Simulation summary

Calculations on ScBiAlGaO<sub>6</sub> in R3 with B3LYP yield a calculated E<sub>g</sub> of 4.64 eV.
With SevenNet-0 (machine-learned potential), we obtain for MnNiAs in F-43m a bulk elastic modulus of 89 GPa.
Calculations on a neutral I-on-Bi antisite defect in AgBiAsI in R3m (28-atom simulation cell) with HSE yield a calculated HOMO-LUMO energy gap ΔE<sub>HL</sub> of 0.545 eV.
Calculations on neutral Li at an interstitial site in calcite-type GaBO<sub>3</sub> (40-atom simulation cell, with respect to the elemental phases) with GGA-PBE yield a defect formation energy of 1.68 eV.
With GGA-PBEsol, we obtain for the (11-20) surface plane of AgCrSeTe in R3m (thickness t = 5.6 Å) a largest atomic spin magnetic moment of 3.437 Bohr magnetons.
Calculations on orthorhombic TiNiSi in Pnma with DFT-LDA yield a formation energy of -0.90 eV/atom.
Calculations on Bi substituting for Zr (site 1 of 2) in Zr2GeSiO8 in I-4 (1 in 4) with r²SCAN yield a total spin magnetic moment of the cell of 0.902 Bohr magnetons and a largest atomic spin magnetic moment of 0.133 Bohr magnetons.
Calculations on the (11-20) surface plane of InAlPAs in P3m1 (thickness t = 10.3 Å) with HSE06@PBE yield a calculated minimum direct band gap of 1.887 eV.
With r²SCAN+rVV10, we obtain for a free-standing 2D crystal of Sb<sub>4</sub>SSe<sub>2</sub>Te<sub>3</sub> in Cm (2 monolayers) (remark: doubtful) an ionisation energy of 4.50 eV.
Calculations on a free-standing 2D crystal of Al<sub>2</sub>TeSe in R3m (2 monolayers) with PBE+D3(BJ) yield an average nearest-neighbor distance of 2.550 Å, a distance between the outermost atomic planes of 13.36 Å and a mean spacing of neighbouring layers of 8.338 Å.
With GGA-PBEsol, we obtain for a neutral Ti vacancy defect (site 2 of 2) in ZrTi<sub>3</sub>Si<sub>8</sub> in Amm2 (36-atom simulation cell, with respect to the elemental phases) a defect formation energy of 2.89 eV.
Calculations on corundum-type Cr<sub>2</sub>O<sub>3</sub> with GGA-PBEsol yield a largest atomic spin magnetic moment of 2.131 Bohr magnetons. In experiments on Cr2O3 (R-3c), the ordered moment is 2.76 μB (for Cr, extrapolated to 0 K).
Calculations on Cd substituting for Ga in In2GaP3 in I-4m2 (under -1% of biaxial strain in the (001) plane (on the ordered crystal's own axes), 1 in 5) with GGA-PBEsol yield a unit cell dimension a of 4.005 Å, a cell length c of 17.54 Å, an average distance from the dopant site to its 4 nearest neighbors of 2.530 Å and a relative change in mean atomic volume of 0.559 %.
With GGA-PBE, we obtain for AuCu in P-6m2 a unit cell dimension a of 2.859 Å, a cell length c of 4.334 Å, a volumetric mass density of 14.10 g/cc, an average nearest-neighbor distance of 2.724 Å and a shortest nearest-neighbor distance of 2.724 Å. As measured, AuCu (tetra-auricupride, P4/mmm) has a density of 15.03 g/cm³.
With GGA-PBE, we obtain for the (001) surface plane of B1 AlN (thickness t = 6.1 Å) a surface energy of 1.33 J/m^2.
With MACE-MPA-0+D3(BJ) (machine-learned potential), we obtain for LiGaS<sub>2</sub> in Pmn2<sub>1</sub> a polycrystalline shear modulus in the Voigt-Reuss-Hill approximation of 20.83 GPa and a Young's modulus E in the Hill approximation of 55.14 GPa.
With GGA-PBEsol, we obtain for the (10-10) surface plane of Cr<sub>2</sub>C in P-3m1 (thickness t = 9.7 Å) (remark: doubtful) a surface energy of 3.38 J/m^2.
Calculations on the (11-20) surface of CrMoCN in P3m1 (7.0 Å film) with GGA-PBE (remark: doubtful) yield an average nearest-neighbor distance of 1.959 Å, a film thickness (nucleus to nucleus) of 5.555 Å and a shortest nearest-neighbor distance of 1.872 Å.
Calculations on Cl at the S position in Mo<sub>2</sub>SSe<sub>3</sub> in P-6m2 (1 of 6 replaced) with PBE+D3(BJ) yield a unit cell dimension a of 3.252 Å, a cell length c of 25.13 Å, an average distance from the dopant site to its 3 nearest neighbors of 2.529 Å and a relative change in mean atomic volume of 0.545 %.
With PBE+D3(BJ), we obtain for the (10-11) surface of LaCu2 in P6/mmm (10.5 Å film) an electron work function of 2.55 eV.
With r²SCAN+D3(BJ), we obtain for H4MgCdO4 in C2/m a unit cell dimension a of 10.78 Å, a cell length b of 3.288 Å, a cell length c of 5.819 Å, a volumetric mass density of 3.889 g/cc, an average nearest-neighbor distance of 1.208 Å and a β angle of the conventional unit cell of 122.1 degrees.
Calculations on a neutral Sb vacancy (site 2 of 2) in a sheet of GeSb2Se4 (28-atom cell) with rev-vdW-DF2 yield a calculated largest E<sub>g</sub> near the Fermi energy of 0.528 eV and a calculated HOMO-LUMO energy gap ΔE<sub>HL</sub> of 0.000 eV.
Calculations on Ni substituting for Pt in PtPdSi in I-4m2 (under +3% of biaxial strain in the (001) plane, 1 in 8) with GGA-PBEsol yield a substitution energy E<sub>sub</sub> of 0.88 eV.
With PET-OMat-S (machine-learned potential), we obtain for InAl in Pm (remark: doubtful: it relaxed to a cell whose proportions differ from the given one's by over 8%) a volume of 22.6 Å³/atom.
With WC, we obtain for TaNb in Cmmm an electronic density of states near the Fermi level (within about 0.2 eV) of 1.386 states/eV per atom and a Fermi velocity averaged over the Fermi surface of 5.444 10⁵ m/s.
With GGA-PBEsol, we obtain for Fe substituting for Ru in Ru2CoNi in Pmmm (6.25% Fe) an electronic density of states near the Fermi level (within about 0.4 eV) of 1.319 states/eV per atom, a near-E<sub>F</sub> spin polarization of -5.27 %, a total spin magnetic moment of the cell of 12.56 Bohr magnetons and a largest atomic spin magnetic moment of 2.487 Bohr magnetons.
Calculations on the (100) surface of PtAl2 in I4/mcm (15.2 Å film) with r²SCAN yield an electronic density of states near the Fermi level (within about 0.2 eV) of 0.392 states/eV per atom.
Calculations on Sc<sub>2</sub>AlGaO<sub>6</sub> in R3 with GGA-PBE yield a formation energy of -2.91 eV/atom.
With GGA-PBEsol, we obtain for a (001) film of HfZrO4 (about 7 Å thick ({100} on the underlying tetragonal axes), with S for the outermost O) an electron work function of 4.34 eV.
Calculations on WHf<sub>2</sub>MoSe<sub>8</sub> in Pmm2 with DFT-LDA (remark: doubtful: it includes the strain energy of another functional's geometry) yield a formation energy of -0.81 eV/atom.
With r²SCAN, we obtain for a free-standing 2D crystal of WMoTe<sub>4</sub> in Pmmn (2 monolayers) an ionisation energy of 4.86 eV.
With GGA-PBE, we obtain for B2 RhAl a volume of 13.6 Å³/atom.